First-principles data

1. Ge2Si (space group Imm2, no. 44), at 2 GPa: Tersoff (force field) (remark: without LO-TO splitting) maximum zone-center phonon frequency (no LO-TO splitting) 457 cm^-1
2. TiMg4N4 (space group P-43m, no. 215): PET-MAD-S 1.6 (machine-learned potential) (remark: without LO-TO splitting) maximum zone-center phonon frequency (no LO-TO splitting) 630 cm^-1
3. ordered CdS0.5Se0.5 (space group P-4m2, no. 115), -3% biaxial strain parallel to (001): vdW-DF-cx (remark: without LO-TO splitting) maximum zone-center phonon frequency (no LO-TO splitting) 263 cm^-1
4. Sc3InGa2N6 (space group P3m1), -2.4% biaxial strain in the (0001) plane: PBEsol (remark: without LO-TO splitting) maximum zone-center phonon frequency (no LO-TO splitting) 688 cm^-1
5. ordered Hf0.4Zr0.6N (space group I4/mmm, no. 139): MACE-MPA-0 (machine-learned potential) (remark: without LO-TO splitting) maximum zone-center phonon frequency (no LO-TO splitting) 456 cm^-1
6. ordered Sc0.75Al0.25N (space group Pm-3m, no. 221): LDA (remark: without LO-TO splitting) maximum zone-center phonon frequency (no LO-TO splitting) 572 cm^-1
7. GeScSbSe4 (space group I-4m2, no. 119): PET-OMat-S (machine-learned potential) (remark: without LO-TO splitting) maximum zone-center phonon frequency (no LO-TO splitting) 249 cm^-1
8. Hg2STe (space group P3m1), +2% uniaxial strain along [0001]: Stillinger-Weber (force field) (remark: without LO-TO splitting) maximum zone-center phonon frequency (no LO-TO splitting) 328 cm^-1
9. TaLaMg2O6 (space group C2/m, no. 12): SevenNet-l3i5+D3(BJ) (machine-learned potential) (remark: without LO-TO splitting) maximum zone-center phonon frequency (no LO-TO splitting) 789 cm^-1
10. ordered Hg0.5Zn0.5S0.5Se0.5 (space group R3m, no. 160): PET-OMAD-S (machine-learned potential) (remark: without LO-TO splitting) maximum zone-center phonon frequency (no LO-TO splitting) 316 cm^-1
11. AlYO3 (space group R32, no. 155), uniaxially strained by -1% along [0001]: PBEsol (remark: without LO-TO splitting) maximum zone-center phonon frequency (no LO-TO splitting) 700 cm^-1
12. Cd2STe (space group P3m1), +4.5% biaxial strain in the (0001) plane: MACE-MPA-0 (machine-learned potential) (remark: without LO-TO splitting) maximum zone-center phonon frequency (no LO-TO splitting) 223 cm^-1